Simulation summary

## layered hexagonal (held flat) GaN, clamped to the wurtzite phase's (0001) plane at +3% biaxial strain
HSE06 on r2SCAN+rVV10 geometries results
remark: not checked against measurements
total energy relative to the wurtzite-structure film: 448.9 meV per formula unit

## planar-constrained hexagonal h-AlN with 16.7% of the cations replaced by In, on a wurtzite-phase (0001) template at -1% epitaxial strain, single quasirandom Al<sub>40</sub>In<sub>8</sub>N<sub>48</sub> supercell
LDA results
remark: not checked against measurements
total energy relative to the wurtzite-structure film: 569.4 meV per formula unit

## planar-constrained hexagonal h-AlN with 33.3% of the cations replaced by Sc, on a wurtzite-phase (0001) template at +2% epitaxial strain, single quasirandom Al<sub>32</sub>Sc<sub>16</sub>N<sub>48</sub> supercell
r²SCAN results
remark: not checked against measurements
total energy relative to the wurtzite-structure film: 124.2 meV per formula unit

## layered hexagonal (held flat) Al0.67Sc0.33N with La on 8.33% of the cation sites, clamped to the wurtzite phase's (0001) plane at +3% biaxial strain, one quasi-random Al28Sc16La4N48 cell
r²SCAN results
remark: not checked against measurements
total energy relative to the wurtzite-structure film: 154.5 meV per formula unit

## layered hexagonal (held flat) AlN with Zn on 8.33% of the cation sites and Si on 8.33% of the cation sites, clamped to the wurtzite phase's (0001) plane at +2% biaxial strain, one quasi-random Al40Zn4Si4N48 cell
LDA results
remark: not checked against measurements
total energy relative to the wurtzite-structure film: 281.7 meV per formula unit

## planar-constrained hexagonal h-AlN with 16.7% of the cations replaced by Y, on a wurtzite-phase (0001) template at 0% epitaxial strain, single quasirandom Al<sub>40</sub>Y<sub>8</sub>N<sub>48</sub> supercell
GGA-PBEsol results
remark: not checked against measurements
total energy relative to the wurtzite-structure film: 355.3 meV per formula unit

## planar-constrained hexagonal h-AlN with 8.33% of the cations replaced by Lu, on a wurtzite-phase (0001) template at +1% epitaxial strain, single quasirandom Al<sub>44</sub>Lu<sub>4</sub>N<sub>48</sub> supercell
r²SCAN results
remark: not checked against measurements
total energy relative to the wurtzite-structure film: 335.0 meV per formula unit

## planar-constrained hexagonal h-AlN with 8.33% of the cations replaced by Gd, on a wurtzite-phase (0001) template at 0% epitaxial strain, single quasirandom Al<sub>44</sub>Gd<sub>4</sub>N<sub>48</sub> supercell
HSE06 on r2SCAN+rVV10 geometries results
remark: not checked against measurements
total energy relative to the wurtzite-structure film: 420.5 meV per formula unit

## planar-constrained hexagonal h-AlN with 8.33% of the cations replaced by Sc, on a wurtzite-phase (0001) template at -3% epitaxial strain, single quasirandom Al<sub>44</sub>Sc<sub>4</sub>N<sub>48</sub> supercell
r2SCAN+rVV10 results
remark: not checked against measurements
total energy relative to the wurtzite-structure film: 645.1 meV per formula unit

## planar-constrained hexagonal h-GaN with 50% of the cations replaced by Sc, on a wurtzite-phase (0001) template at +3% epitaxial strain, single quasirandom Ga<sub>24</sub>Sc<sub>24</sub>N<sub>48</sub> supercell
GGA-PBEsol results
remark: not checked against measurements
total energy relative to the wurtzite-structure film: 49.2 meV per formula unit

## layered hexagonal (held flat) AlN with B on 16.7% of the cation sites, clamped to the wurtzite phase's (0001) plane at 0% biaxial strain, one quasi-random Al40B8N48 cell
r2SCAN+rVV10 results
remark: not checked against measurements
total energy relative to the wurtzite-structure film: 364.3 meV per formula unit

## layered hexagonal (held flat) Al0.75Sc0.25N with La on 16.7% of the cation sites, clamped to the wurtzite phase's (0001) plane at +1% biaxial strain, one quasi-random Al28Sc12La8N48 cell
LDA results
remark: not checked against measurements
total energy relative to the wurtzite-structure film: 228.0 meV per formula unit